Ca3VO4 (Pm-3m, no. 221) / the spin-polarised Bethe-Salpeter equation (on G0W0's levels from HSE06) / BSE energy of the first d-d exciton 0.85 eV
La4Zn2TaVO12 (P-1, no. 2) / the spin-polarised Bethe-Salpeter equation (on G0W0's levels from HSE06) / BSE energy of the first d-d exciton 0.10 eV